First-principles data

PET-OMat-S (machine-learned potential) gives tetragonal ordered Hf0.5Zr0.5SiO4 in P422, no. 89 an atomic volume of 9.9 Å^3/atom.
DFT-r2SCAN gives Ca2Ag2Ni7Au in Pm a mean Au-site bond distance (CN = 6) of 2.570 Å.
DFT-r2SCAN predicts that Mg2SnCdSe4 in C2/m (-0.75% biaxial strain in the (010) plane) has a strain-induced change in total energy of 1.025 meV per atom and a ⟨σ_∥⟩ (tension positive) of -0.894 GPa.
LAK gives Ba3ZrTi2O9 in Amm2 (+1% biaxial strain in the (001) plane) (remark: doubtful) a harmonic mean of the directional hole effective masses of 1.453 m₀.